Na2LiGaI4 (I4/mmm) | PBEsol | Debye temperature from elastic constants: 164.0 K
Mg2CdZnO4 (P-4m2), +3% biaxial strain in the (001) plane | PBEsol on HSE06 bands with spin–orbit coupling | μ_n (directional avg., T = 300 K): 170.7 cm²/(V s) | electron mobility μ_n (avg. in strained plane, T = 300 K): 171.2 cm²/(V s) | out-of-plane component of the electron mobility μ_n under in-plane strain (300 K): 169.7 cm²/(V s)
Ag4Zn (Immm, #71) | PBEsol (remark: without LO-TO splitting) | top zone-centre optical mode: 170 cm⁻¹
BaPtGaSn2 (I4mm, #107) | PBEsol | cell volume per atom: 24.6 Å3/atom
Sc3NiIn2 (P4/mmm, #123) | r2SCAN+rVV10 | electronic DOS in a window of about ±0.2 eV centered on the Fermi energy: 0.521 states/eV per atom | near-E_F spin polarization: 11.75 % | largest local spin magnetic moment μ_spin: 0.413 μB
KNaS2O5 (P21/m, #11) | rMGGAC | average electron effective mass: 2.01 m_0
ordered Rb0.5Na0.25K0.25H (Cmmm, #65) | WC (remark: doubtful) | hole effective mass (harmonic mean over directions): 1.994 m_0
Ti2Pt2S3Se5 (Pm), +1.5% uniaxial strain along [001] | rVV10 | lowest zone-center optical phonon frequency (negative if imaginary): -78.02 cm⁻¹
Zr3BC3 (P4/mmm, #123) | HSE06 (remark: without LO-TO splitting) | top zone-centre optical mode: 1284 cm⁻¹
ordered Mg0.5Zn0.5RhGa (P-3m1, #164) | r2SCAN | cell volume per atom: 14.4 Å3/atom
Ba2YTaO6 (C2/m, #12) | WC | heat of formation: -3.40 eV/atom
TaPSe (Immm, #71) | TPSS | electronic DOS in a window of about ±0.4 eV centered on the Fermi energy: 0.395 states/eV per atom
ordered Sn0.6Si0.4 (Imm2, #44), -0.5% uniaxial deformation along [010] | SevenNet-l3i5 (machine-learned potential) | lowest zone-center optical phonon frequency (negative if imaginary): 34.37 cm⁻¹
Sr2PdAg (R3m, #160) | MS0 | theoretical E_gap: 0.00 eV
Eu4O4SeS (C2/m, #12) | HSE06 (remark: doubtful) | theoretical E_gap: 1.34 eV
ZnTe (P6422), +4.5% shear strain between [0001] and [1-100] | rSCAN | energy relative to the unstrained structure: 4.910 meV/atom | shearing stress: 1.433 GPa
LaAlTa2O8 (P2/m, #10) | RS-DDH | theoretical direct gap E_g,dir: 4.494 eV
ordered Hf1.5Ti0.5Pd (P4mm, #99), (001) biaxial strain, ε = -1.6% | HSE12s | electronic DOS in a window of about ±0.2 eV centered on the Fermi energy: 0.575 states/eV per atom | energy relative to the unstrained structure: 5.673 meV/atom | average in-plane stress (σ_xx + σ_yy)/2 (tensile > 0): -2.928 GPa
YInO2S (P4mm, #99) | PBEsol | cell volume per atom: 17.4 Å3/atom
KScO2 (P63/mmc) | PBEsol | static dielectric constant κ: 16.5
Pb3ZnSTe2Se (Pm, #6) | HSE03 | ΔE_mix vs. Amm2 Pb3ZnSTe3 and Amm2 Pb3ZnSSe3: 11.18 meV/atom
LiBaN (Pnma) | r2SCAN | density: 4.733 g/cm3 | mean NN distance: 2.279 angstrom | lattice constant a: 10.12 angstrom
ordered MoGe0.5Si1.5 (P4mm, #99) | r2SCAN | density: 7.008 g/cm3 | mean NN distance: 2.593 angstrom | lattice constant a: 3.230 angstrom | length of lattice vector c: 7.919 angstrom | average of the 12 shortest interatomic distances from the Mo site: 2.733 angstrom
NbV5 (C2/m, #12) | r2SCAN+D3(BJ) | cell volume per atom: 13.8 Å3/atom
KNbO3 (P4mm), -3% uniaxial strain along [001] | PBEsol | theoretical direct gap E_g,dir: 2.260 eV
PtNiCuAl3 (P4mm, #99) | PBEsol | C33: 198.9 GPa | C44: 104.0 GPa | free-carrier plasma energy averaged over all directions: 6.255 eV | intraband plasma frequency ω_p (E ∥ ab): 6.758 eV | orientation-averaged ρλ product: 10.62 10⁻¹⁶ Ω m² | product of resistivity and electron mean free path in the ab plane: 9.364 10⁻¹⁶ Ω m²
ordered W0.5Mo0.5Pt2 (P4/mmm, #123), +1.6% uniaxial deformation along [001] | r2SCAN | electronic DOS in a window of about ±0.2 eV centered on the Fermi energy: 0.636 states/eV per atom | longitudinal stress in uniaxial tension (+) or compression (−): 4.761 GPa
Bi2InTe3SeCl (Cm, #8) | PBEsol | arithmetic mean of the Voigt and Reuss shear moduli: 11.81 GPa | E_Hill: 30.47 GPa | largest normal-mode wavenumber at the simulation cell's Brillouin-zone center: 180.3 cm⁻¹ | polycrystalline Poisson's ratio ν (Hill average): 0.290 | longitudinal wave speed c_L in a polycrystal: 2.377 km/s | polycrystalline shear wave velocity: 1.292 km/s
AlB2N3 (Cmc21, #36), (001) biaxial strain, ε = +1% | r2SCAN | cell volume per atom: 7.3 Å3/atom
C40 CrSi2 (P6222), -1.5% biaxial strain in the (0001) plane, other dimensions held | r2SCAN | energy relative to the unstrained structure: 8.945 meV/atom | average in-plane stress (σ_xx + σ_yy)/2 (tensile > 0): -8.597 GPa
Ag2CdGeTe3Se (Cm) | PBEsol | bulk modulus B: 47 GPa
CuAsSe (Pnma, #62) | PBEsol | theoretical E_gap: 0.00 eV